Formula; Symmetry; System; Theory; Result
orthorhombic As2CaCePd2; Pmma; [001] axis strained by -2.4%, remaining dimensions unchanged; DFT-PBEsol; "mean nearest-neighbour distance 2.640 angstrom; shortest Pd–neighbor distance in the first coordination shell 2.430 angstrom; longest center-to-vertex distance in the Pd coordination polyhedron 2.465 angstrom"
rhombohedral As4Te3; R-3m; +1.6% (0001) biaxial strain; DFT-r2SCAN; "density of states within about 0.2 eV of the Fermi energy 0.066 states/eV per atom; energy relative to the unstrained structure 3.576 meV atom⁻¹; average of the two in-plane principal stresses (tension taken as positive) 1.360 GPa"
monoclinic Cu2Hf5Pt2Zr3; Cm; under 6 GPa; DFT-PBEsol; density of states within about 0.4 eV of the Fermi energy 0.641 states/eV per atom
tetragonal Br6Cs2PdZn; I4/mmm; -; DFT-PBEsol; E_form -1.21 eV per atom